Simulation summary

According to LAK on r2SCAN geometries, an H atom (neighbours In at 1.73 Å (which has 3 O); nearest O at 2.89 and 2.91 Å) at an O vacancy holding one H (charge -1; as H on metal; the missing O was bonded to 3 In and 1 Zn; nearest metals Zn at 1.8 Å, In at 1.9 Å, Zn at 2.0 Å, In at 2.8 Å and In at 3.7 Å) in amorphous InZnO_x (In/Zn = 1/3) (remark: such values missed their lab check, which had only other elements; a learned potential made the glass; it may ionize in a larger cell; metals trap two of the electrons, and in HSE06 such forms are almost never as stable as charge +1; includes a lasting rearrangement of the glass) has a ²H quadrupole coupling constant C_Q of 0.065 MHz and a η (EFG) of 0.10.